First-principles data

Q: What does CCSD(T)//ωB97X-D3(BJ) give for the gas-phase dissociative electron attachment e⁻ + PH2Ph → PH2⁻ + Ph (remark: not checked against measurements)?
A: The 0 K thermochemical limit for the reaction is 2.29 eV.